Q: What does r2SCAN, of the electrons alone, at long wavelengths give for AuAlGeTe3 (space group R3m)?
A: The birefringence is 0.881 and the refractive index is 4.731.

Q: What does HSE06, of the electrons alone, at long wavelengths give for LiNbWO6 (lithium niobium tungsten oxide) (space group R3)?
A: The birefringence is 0.084 and the refractive index is 2.160.

Q: What does r2SCAN, of the electrons alone, at long wavelengths give for K2NiF4-type rubidium tetrafluorozincate?
A: The birefringence is 0.007 and the refractive index is 1.490.

Q: What does r2SCAN, of the electrons alone, at long wavelengths give for CdIr2Te4 (cadmium iridium telluride) (space group Fd-3m)?
A: The birefringence is 0.000 and the refractive index is 3.794.